DFT results

| compound | symmetry | system | theory | result |
|---|---|---|---|---|
| As₃B₂In₂N | Amm2 | at a pressure of 9 GPa | HSE06 | calculated electronic band gap 0.00 eV |
| As₂Mg₂Zn | Ibam | uniaxially strained by -3% along [001] | PET-OMAD-S (machine-learned potential) | V/N 19.3 A^3/atom |